Calculated properties

formula & symmetry & case & method & work function φ [eV] \\
\hline
Sr$_2$RhGa$_6$ & P$\bar{3}$m1, no. 164 & (10$\bar{1}$0) facet, film thickness 20.8 Å & WC & 2.2 \\